First-principles data

| Formula | Space group | Functional | Bulk modulus [GPa] |
|---|---|---|---|
| HgIn2Te2Se2 | P2 | DFT (PBEsol) | 31 |